DFT results

transition-state theory on rev-vdW-DF2//r2SCAN+rVV10 (no better than guessing on published processes) predicts that the initial uptake of W(CO)6 after the inhibitor butanethiol (100 Pa; a full layer wherever it stays) on bare TiN(100) against amorphous SiO2 terminated by 4.1 OH per nm² (p_precursor = 10 Pa) (remark: this method missed its lab check on sticking probabilities; first steps on ideal surfaces, not a film's selectivity; one patch of a glass that a learned potential made; the slab has a lower form; this approach missed its lab check on selectivity; uptake on TiN(100) may be too low) has a log₁₀(r(TiN(100))/r(SiO2)), T = 150 °C of -53.9, a log₁₀(r(TiN(100))/r(SiO2)), T = 250 °C of -43.9 and a log₁₀(r(TiN(100))/r(SiO2)), T = 350 °C of -37.1.